Simulation summary

compound & space group & system & method & remark & result & experiment \\
\hline
RhAgCd2 & Fm-3m & in the unit cell of AuAgCd2 & PBE & without LO-TO splitting & highest zone-center phonon 125 cm⁻¹ & - \\
HfGeO4 & I41/a & - & r2SCAN & - & elastic constant C33 342.0 GPa; elastic constant C44 84.85 GPa & - \\
Ge2Si3C3Sn2 & R3m & - & MACE-MPA-0 (machine-learned potential) & - & formation energy 0.43 eV per atom & - \\
AuSn8Sb & C222 & +1.5% biaxial strain in the (001) plane & PBEsol & - & density of states within about 0.2 eV of the Fermi level 0.462 states/eV per atom; energy relative to the unstrained cell 2.910 meV/atom; mean in-plane stress, positive in tension 1.020 GPa & - \\
Sc3GaGe & Pm-3m & - & PBE & - & longitudinal speed of sound in a polycrystal 5.403 km/s; transverse speed of sound in a polycrystal 3.165 km/s; elastic Debye temperature 356.3 K & - \\
AlB3As4 & P-6m2 & - & r2SCAN+rVV10 & - & volume 20.9 Å³ per atom & - \\
4H-Si & - & - & HSE06 & - & computed band gap 1.48 eV & Si (diamond structure, Fd-3m): band gap = 1.1 eV (0 K) \\
CaTiNP & R3m & - & LDA & - & density of states within about 0.2 eV of the Fermi level 0.259 states/eV per atom; mean Fermi velocity 5.011 10⁵ m/s & - \\
Ge2BiInTe5 & R3m & at 3 GPa & LDA & - & volume 27.3 Å³ per atom & - \\
LaOBiS2 & - & 2D slab, biaxial strain ε∥ = +2% & r2SCAN+rVV10 & - & electron affinity 4.39 eV & - \\
L12 NbRu3 & - & -2.4% biaxial strain parallel to (001) & PBE+D3(BJ) & without LO-TO splitting & highest zone-center phonon 229 cm⁻¹ & - \\
TiSiC2 & P3m1 & - & SevenNet-0 (machine-learned potential) & - & volume 11.7 Å³ per atom & - \\
Li2SbVO6 & R-3 & - & LDA & doubtful & electron effective mass 1.41 electron masses & - \\
Fe5Co4Ni & R-3m & - & PBEsol & - & lattice constant a 3.958 Å; lattice constant c 24.22 Å; density 8.697 g/cm³; mean distance to the nearest neighbour 2.409 Å; shortest distance from Ni to its first shell of neighbours 2.430 Å; longest distance from Ni to its first shell of neighbours 2.436 Å & - \\
V6BC3 & Amm2 & - & BLYP & - & density of states within about 0.2 eV of the Fermi level 0.516 states/eV per atom & - \\
Ge2SSe & Pmc21 & - & rev-vdW-DF2 & - & longest distance from S to its first shell of neighbours 2.492 Å & - \\
Pt2TeSe3 & P2/m & biaxially strained by +2% in the (001) plane, cell otherwise fixed & LDA & doubtful & density of states within about 0.4 eV of the Fermi level 0.289 states/eV per atom & - \\
α-SnO & P4/nmm & -2% biaxial strain parallel to (001) & r2SCAN+rVV10 & - & density of states within about 0.2 eV of the Fermi level 0.054 states/eV per atom & - \\
SiO2 & P3121 & - & PBE+D3 & - & computed band gap 6.28 eV & band gap = 9.0 eV (quartz, approximate) \\
SnGe3SeTe3 & Cm & biaxially strained by +2% in the (001) plane, cell otherwise fixed & PBE & - & mean distance to the nearest neighbour 2.839 Å; shortest distance from Te to its first shell of neighbours 2.859 Å; longest distance from Te to its first shell of neighbours 3.303 Å & - \\
CoCu & P-6m2 & -0.8% biaxial strain parallel to (10-10) & CHGNet 0.3.0 (machine-learned potential) & - & energy relative to the unstrained cell 0.963 meV/atom; mean in-plane stress, positive in tension -1.649 GPa & - \\
Au2AgGe & Amm2 & - & r2SCAN & - & formation energy 0.12 eV per atom & - \\
V2MoReS8 & - & 2D slab, in-plane uniaxial ε = +3%, ⊥ shortest lattice translation & r2SCAN & - & work function 5.91 eV & - \\
lanarkite-type Pb2MoO5 & - & - & r2SCAN & - & shortest distance from O to its first shell of neighbours 1.767 Å; longest distance from O to its first shell of neighbours 2.315 Å & - \\
NaLiSc2Se4 & P4/mmm & - & PET-OMAD-S (machine-learned potential) & - & volume 20.4 Å³ per atom & - \\
Ta2Mo4Co7 & R3m & - & PBEsol & - & density of states within about 0.4 eV of the Fermi level 1.198 states/eV per atom; spin polarisation near the Fermi level -1.47 %; largest spin moment on one atom 0.368 μB & - \\
Cs2PbMgBr6 & P4/mmm & - & r2SCAN & - & formation energy -1.76 eV per atom & - \\
Sn4C3Ge & P-43m & - & PBE & - & volume 19.3 Å³ per atom & - \\
Ba2ZrTiO6 & P4/mmm & biaxially strained by -1.5% in the (110) plane, cell otherwise fixed & rigid-ion Morse (force field) & - & energy relative to the unstrained cell 8.122 meV/atom; mean in-plane stress, positive in tension -6.591 GPa & - \\
rock-salt SrSe & Fm-3m & - & PBE & - & computed band gap 2.24 eV & band gap = 3.81 eV (NaCl structure, 2 K, indirect, X-Gamma) \\
Ge3Si5C4 & P3m1 & pressure: 4.5 GPa & GFN1-xTB (tight binding) & - & computed band gap 0.00 eV & - \\
Hf2SSe3 & - & 2D slab & PBEsol & - & electron affinity 5.12 eV & - \\